Simulation summary

Sc₃TlB (Pm-3m, no. 221), r2SCAN-optimized geometry / r2SCAN with spin–orbit coupling / ballistic-limit conductance per cross-sectional area, current crossing the (001) plane: 0.388 ×10¹⁵ S/m² / ballistic-limit conductance per cross-sectional area, current crossing the (110) plane: 0.368 ×10¹⁵ S/m² / ballistic-limit conductance per cross-sectional area, current crossing the (111) plane: 0.369 ×10¹⁵ S/m²
Heusler MgNi2In (Fm-3m) / DFT-PBEsol (remark: not checked against measurements) / ballistic-limit conductance per cross-sectional area, current crossing the (001) plane: 0.979 ×10¹⁵ S/m² / ballistic-limit conductance per cross-sectional area, current crossing the (110) plane: 0.998 ×10¹⁵ S/m² / ballistic-limit conductance per cross-sectional area, current crossing the (111) plane: 1.04 ×10¹⁵ S/m² / average Sharvin conductance per unit area over all plane orientations: 1.00 ×10¹⁵ S/m²
NiPdGe (P4/nmm, no. 129), r2SCAN-optimized geometry / DFT-HSE06 / ballistic-limit conductance per cross-sectional area, current crossing the (001) plane: 0.259 ×10¹⁵ S/m² / ballistic-limit conductance per cross-sectional area, current crossing the (100) plane: 0.307 ×10¹⁵ S/m² / ballistic-limit conductance per cross-sectional area, current crossing the (110) plane: 0.300 ×10¹⁵ S/m² / ballistic-limit conductance per cross-sectional area, current crossing the (101) plane: 0.297 ×10¹⁵ S/m² / ballistic-limit conductance per cross-sectional area, current crossing the (111) plane: 0.289 ×10¹⁵ S/m²
hexagonal Mg₂Ni (P6₂22, no. 180), r2SCAN-optimized geometry / DFT-r2SCAN / ballistic-limit conductance per cross-sectional area, current crossing the (0001) plane: 0.578 ×10¹⁵ S/m² / ballistic-limit conductance per cross-sectional area, current crossing the (10-10) plane: 0.461 ×10¹⁵ S/m² / ballistic-limit conductance per cross-sectional area, current crossing the (11-20) plane: 0.465 ×10¹⁵ S/m² / ballistic-limit conductance per cross-sectional area, current crossing the (10-11) plane: 0.475 ×10¹⁵ S/m²
ZrPdSi (Pnma, no. 62), r2SCAN cell and atomic positions, with c > a > b / DFT-PBEsol / ballistic-limit conductance per cross-sectional area, current crossing the (001) plane: 0.0494 ×10¹⁵ S/m² / ballistic-limit conductance per cross-sectional area, current crossing the (100) plane: 0.0507 ×10¹⁵ S/m² / ballistic-limit conductance per cross-sectional area, current crossing the (010) plane: 0.0623 ×10¹⁵ S/m² / ballistic-limit conductance per cross-sectional area, current crossing the (110) plane: 0.0615 ×10¹⁵ S/m² / ballistic-limit conductance per cross-sectional area, current crossing the (101) plane: 0.0500 ×10¹⁵ S/m² / ballistic-limit conductance per cross-sectional area, current crossing the (011) plane: 0.0607 ×10¹⁵ S/m²
Sc2RuIn (P4/mmm), r2SCAN structure / LAK / ballistic-limit conductance per cross-sectional area, current crossing the (001) plane: 0.460 ×10¹⁵ S/m² / ballistic-limit conductance per cross-sectional area, current crossing the (100) plane: 0.300 ×10¹⁵ S/m² / ballistic-limit conductance per cross-sectional area, current crossing the (110) plane: 0.339 ×10¹⁵ S/m² / ballistic-limit conductance per cross-sectional area, current crossing the (101) plane: 0.370 ×10¹⁵ S/m² / ballistic-limit conductance per cross-sectional area, current crossing the (111) plane: 0.375 ×10¹⁵ S/m²
La₄C₂Cl₅ (Immm, no. 71), crystal structure from r²SCAN, cell edges a, b, c in order of increasing length / DFT-HSE06 (remark: without dispersion, so weakly bound layers or chains may lie too far apart) / ballistic-limit conductance per cross-sectional area, current crossing the (111) plane: 0.188 ×10¹⁵ S/m²
SrPtAs (P6₃/mmc, no. 194), r2SCAN-optimized geometry / r2SCAN with spin–orbit coupling / ballistic-limit conductance per cross-sectional area, current crossing the (0001) plane: 0.0918 ×10¹⁵ S/m² / ballistic-limit conductance per cross-sectional area, current crossing the (10-10) plane: 0.592 ×10¹⁵ S/m² / ballistic-limit conductance per cross-sectional area, current crossing the (11-20) plane: 0.607 ×10¹⁵ S/m² / ballistic-limit conductance per cross-sectional area, current crossing the (10-11) plane: 0.551 ×10¹⁵ S/m²
Li2RhIn (F-43m), r2SCAN structure / DFT-r2SCAN / ballistic-limit conductance per cross-sectional area, current crossing the (001) plane: 0.726 ×10¹⁵ S/m² / ballistic-limit conductance per cross-sectional area, current crossing the (110) plane: 0.683 ×10¹⁵ S/m² / ballistic-limit conductance per cross-sectional area, current crossing the (111) plane: 0.687 ×10¹⁵ S/m²
BaPdSi₃ (I4mm, no. 107), r2SCAN-optimized geometry / DFT-r2SCAN / ballistic-limit conductance per cross-sectional area, current crossing the (001) plane: 0.342 ×10¹⁵ S/m² / ballistic-limit conductance per cross-sectional area, current crossing the (100) plane: 0.535 ×10¹⁵ S/m² / ballistic-limit conductance per cross-sectional area, current crossing the (110) plane: 0.542 ×10¹⁵ S/m² / ballistic-limit conductance per cross-sectional area, current crossing the (101) plane: 0.517 ×10¹⁵ S/m² / ballistic-limit conductance per cross-sectional area, current crossing the (111) plane: 0.531 ×10¹⁵ S/m²
HfB₁₂ (hafnium dodecaboride) (Fm-3m, no. 225), r2SCAN-optimized geometry / LAK / ballistic-limit conductance per cross-sectional area, current crossing the (001) plane: 0.508 ×10¹⁵ S/m² / ballistic-limit conductance per cross-sectional area, current crossing the (110) plane: 0.582 ×10¹⁵ S/m² / ballistic-limit conductance per cross-sectional area, current crossing the (111) plane: 0.602 ×10¹⁵ S/m²
Sr5Al9 (R-3m), r2SCAN structure / r2SCAN with spin–orbit coupling / ballistic-limit conductance per cross-sectional area, current crossing the (0001) plane: 0.131 ×10¹⁵ S/m² / ballistic-limit conductance per cross-sectional area, current crossing the (10-10) plane: 0.349 ×10¹⁵ S/m² / ballistic-limit conductance per cross-sectional area, current crossing the (11-20) plane: 0.354 ×10¹⁵ S/m² / ballistic-limit conductance per cross-sectional area, current crossing the (10-11) plane: 0.347 ×10¹⁵ S/m²
YPtGe (Pnma, no. 62), r2SCAN cell and atomic positions, with c > a > b / r2SCAN with spin–orbit coupling / ballistic-limit conductance per cross-sectional area, current crossing the (001) plane: 0.310 ×10¹⁵ S/m² / ballistic-limit conductance per cross-sectional area, current crossing the (100) plane: 0.343 ×10¹⁵ S/m² / ballistic-limit conductance per cross-sectional area, current crossing the (010) plane: 0.533 ×10¹⁵ S/m² / ballistic-limit conductance per cross-sectional area, current crossing the (110) plane: 0.484 ×10¹⁵ S/m² / ballistic-limit conductance per cross-sectional area, current crossing the (101) plane: 0.335 ×10¹⁵ S/m² / ballistic-limit conductance per cross-sectional area, current crossing the (011) plane: 0.491 ×10¹⁵ S/m²
CaPdSn2 (Cmcm), r2SCAN structure, axes a < c < b / DFT-HSE06 / ballistic-limit conductance per cross-sectional area, current crossing the (001) plane: 0.432 ×10¹⁵ S/m² / ballistic-limit conductance per cross-sectional area, current crossing the (100) plane: 0.360 ×10¹⁵ S/m² / ballistic-limit conductance per cross-sectional area, current crossing the (010) plane: 0.384 ×10¹⁵ S/m² / ballistic-limit conductance per cross-sectional area, current crossing the (110) plane: 0.382 ×10¹⁵ S/m² / ballistic-limit conductance per cross-sectional area, current crossing the (101) plane: 0.413 ×10¹⁵ S/m² / ballistic-limit conductance per cross-sectional area, current crossing the (011) plane: 0.457 ×10¹⁵ S/m²
Y₃Rh₃Ga₈ (Immm, no. 71), crystal structure from r²SCAN, cell edges a, b, c in order of increasing length / DFT-PBEsol / ballistic-limit conductance per cross-sectional area, current crossing the (111) plane: 0.385 ×10¹⁵ S/m²
NiAs-type platinum monobismuthide, r2SCAN-optimized geometry / r2SCAN with spin–orbit coupling / ballistic-limit conductance per cross-sectional area, current crossing the (0001) plane: 0.622 ×10¹⁵ S/m² / ballistic-limit conductance per cross-sectional area, current crossing the (10-10) plane: 0.723 ×10¹⁵ S/m² / ballistic-limit conductance per cross-sectional area, current crossing the (11-20) plane: 0.742 ×10¹⁵ S/m² / ballistic-limit conductance per cross-sectional area, current crossing the (10-11) plane: 0.693 ×10¹⁵ S/m²